Task: estimate the r2SCAN shifted to the HSE06 gap result for Ca₂O₂H₂IBr [Cm, no. 8].
Answer: photon energy at which the direct absorption coefficient reaches 1 μm⁻¹ 5.21 eV, calculated absorption onset energy minus bandgap 0.33 eV, photon energy at which the direct absorption coefficient reaches 10 μm⁻¹ 6.10 eV, direct absorption coefficient at 589 nm 0.00 per μm and ideal solar conversion efficiency of a 0.5 micron thick PV cell without phonon-assisted absorption 0.0 %

Task: estimate the r2SCAN+rVV10 result for Ga₂Mg₃Se₆ [R3, no. 146].
Answer: mh (∥ ab) 4.3 m₀ and mh* (∥ c) 0.66 m₀

Q: What does r2SCAN give for AuMg₈ [I4/mmm, no. 139]?
A: The absorption cross section per particle volume (C_abs/V) for a small sphere immersed in water, 400 to 700 nm is 5.8 μm²/μm³ and the absorption cross section per particle volume (C_abs/V) for a small sphere immersed in water, 700 to 1350 nm is 1.9 μm²/μm³.

Q: What does r2SCAN+rVV10 give for Ba2GaGeTe5 [Cmc21]?
A: The Te 5p partial density of states at the Fermi level per eV per Te atom is 0.47.